Eu substituting for Ga in wurtzite GaN in P63mc (1 in 18) was studied in DFT-PBEsol, where its total magnetization of the cell equals 6 μB and its maximum local spin moment equals 6.028 μB.
HfCrAs in P-62m was studied in DFT-PBEsol, where its N(E) within ~0.4 eV of EF equals 0.744 states/eV per atom.
HgLa4Mg2Sn in Pmmm was studied in r2SCAN+D3(BJ), where its N(E) within ~0.4 eV of EF equals 0.876 states/eV per atom.
A Nb atom occupying a vanadium lattice site in L12 Co3V (1 out of 8) was studied in mBEEF, where its N(E) within ~0.4 eV of EF equals 0.683 states/eV per atom.
Within r2SCAN+rVV10, In substituting for Ir in IrCo5Ni in I4mm (1 in 5) (remark: doubtful) is found to have a total magnetization of the cell of 52.57 μB.
O6Ru2Zn in P4_2/mnm was studied in DFT-r2SCAN, where its unit cell dimension a equals 4.538 Å and its unit cell dimension c equals 9.151 Å.
Within r2SCAN+rVV10+SOC, MoSe4Ta in Pmma is found to have a N(E) within ~0.4 eV of EF of 0.494 states/eV per atom.
Measurements on bulk CMoV (hexagonal) find a band gap of 0 eV (a metal, no gap). Within r2SCAN+SOC, the (11-20) face of CMoV in P3m1 (7.4-Å-thick slab) is found to have a calculated VBM–CBM gap of 0.00 eV.
The (001) surface of BaTiS4 in C2/c (11.1 Å film) was studied in DFT-r2SCAN, where its EA equals 3.90 eV.
CNiO5 in P1 was studied in LDA+U (remark: doubtful: the run may have ended in a false, metastable or unconverged electronic or spin state), where its directionally averaged hole effective mass (harmonic mean) equals 3.810 mₑ and its maximum local spin moment equals 1.536 μB.
A neutral missing P atom (6-fold site) in Cr6MgP4 in P-6m2 (33-atom supercell) was studied in DFT-PBEsol (remark: doubtful), where its N(E) within ~0.4 eV of EF equals 0.980 states/eV per atom, its spin polarisation in the vicinity of the Fermi level equals -13.09 %, its total magnetization of the cell equals 2.143 μB and its maximum local spin moment equals 1.052 μB.
Within DFT-PBEsol, a neutral P vacancy (next to 4 S) in LaTl2P2S7 in C2/m (24-atom cell) (remark: doubtful) is found to have a total magnetization of the cell of 0.333 μB and a maximum local spin moment of 0.069 μB.
The (001) face of Cu3NiPt2 in I4_1/amd (11.0-Å-thick slab) was studied in DFT-HSE06, where its N(E) within ~0.2 eV of EF equals 0.491 states/eV per atom.
The (110) face of Ag2InZr in P4mm (4.5-Å-thick slab) was studied in r2SCAN+D3(BJ)-ATM, where its N(E) within ~0.2 eV of EF equals 0.853 states/eV per atom.
FeSSe in P2_1/c was studied in DFT-PBEsol, where its formation enthalpy equals -0.59 eV atom⁻¹.
Within r2SCAN+rVV10, a Na atom occupying a Ca lattice site in a sheet of AtCaF (1 out of 8) (remark: doubtful: the moment doesn't fit the electron count, so bands are partly filled on this k-mesh) is found to have a total magnetization of the cell of 0.654 μB and a maximum local spin moment of 0.113 μB.
The (001) surface of BaAg4Sb2 in P42/mnm (11.2 Å film) was studied in DFT-PBEsol, where its work function equals 3.97 eV.
A two-dimensional crystal of ordered Hf0.5Ti0.5Se2 was studied in HSEsol, where its EA equals 5.23 eV.
The (11-20) face of AgLaSeTe in R-3m (11.8-Å-thick slab) was studied in DFT (LDA) (remark: doubtful: it includes the strain energy of another functional's geometry), where its E_surf equals 0.54 J m-2.
InGaAl2B2Sb6 in P1 was studied in DFT-PBEsol, where its formation enthalpy equals 0.20 eV atom⁻¹.
Within BEEF-vdW, Cr3MoTi2 in P4/mmm is found to have a N(E) within ~0.4 eV of EF of 1.389 states/eV per atom.
The (101) surface of Ti2Co2Pd in P4/mbm (9.3 Å film) was studied in DFT-HSE06 (remark: doubtful: it includes the strain energy of another functional's geometry), where its E_surf equals 2.39 J m-2.
Within DFT-r2SCAN, a S atom occupying a Cl lattice site in ClGa4La3 in I4/mcm (1 out of 4) is found to have a substitution energy E_sub of -0.72 eV.
Within DFT-r2SCAN, C5Hf2Nb2Ti in R-3m is found to have a formation enthalpy of -0.96 eV atom⁻¹.
AsNi23Si8 in P4/mmm was studied in DFT-HSE06, where its N(E) within ~0.4 eV of EF equals 0.366 states/eV per atom.
A Sb atom occupying a S lattice site in ordered MgS0.25Te0.75 in Pmn2_1 (1 out of 4) was studied in DFT (LDA), where its calculated maximum gap around the Fermi energy equals 1.530 eV and its calculated E_gap (HOMO-LUMO) equals 0.173 eV.
Experimentally, Cu2SiTe4Zn (I-42m) has a band gap of 1.47 eV (tetragonal). stannite-type Cu2SiTe4Zn was studied in r2SCAN+rVV10, where its calculated maximum gap around the Fermi energy equals 0.483 eV and its calculated E_gap (HOMO-LUMO) equals 0.483 eV.
Within r2SCAN+D3(BJ)-ATM, a Bi atom occupying an Al lattice site in AlCNb2 MAX phase in P6_3/mmc (1 out of 8) is found to have a N(E) within ~0.4 eV of EF of 0.379 states/eV per atom.
V substituting for Ti in YTi2Co3 in P4/mmm (1 in 8) was studied in PET-OMat-S (machine-learned potential), where its substitution energy E_sub equals 0.68 eV.
A (110)-oriented film of GaMnNi3 (≈8-Å-thick layer with the outermost Ni substituted by Pt, indices in the ordered crystal's lattice basis) was studied in DFT-PBEsol (remark: doubtful: the cells may differ in a second way, such as a distortion that only some of them made, so their differences needn't come from the stated change), where its mean distance to the closest neighbouring atom equals 2.437 Å, its vertical distance between the top and bottom atoms equals 7.267 Å and its nearest-neighbor distance between a substituted site and the rest of the film equals 2.447 Å.
Mo2NiRu3 in P-6m2 was studied in optPBE-vdW, where its magnetization M equals 0.00 μB per atom.
A Hf atom occupying a Ti lattice site in Ag2Cu2S4Ti in I-42m (1 out of 4) was studied in SevenNet-0 (machine-learned potential), where its substitution energy E_sub equals 0.02 eV.